Compound & Symmetry & Theory & μ_0M_s [T] & Spin polarization P at the Fermi energy [%] \\
\hline
Zn₂NiO₄ & Imma & r2SCAN & 0.014 & 41 \\
Bi₄F₁₅ & R3̄c & r2SCAN & 0.024 & 0.0 \\